Computed values

* Sn2Ti6Sb in P-62m: r2SCAN meta-GGA maximum ρλ over the transport axes 78.6 ×10⁻¹⁶ Ω m²
* IrRhPuGe2 in I-4m2: r2SCAN meta-GGA maximum ρλ over the transport axes 28.0 ×10⁻¹⁶ Ω m², degree of transport spin polarisation -65 %
* MgIr2Si2 in I4/mmm: r2SCAN meta-GGA maximum ρλ over the transport axes 28.4 ×10⁻¹⁶ Ω m²
* Sc3Y in Pmmn: r2SCAN meta-GGA maximum ρλ over the transport axes 31.5 ×10⁻¹⁶ Ω m², degree of transport spin polarisation -2 %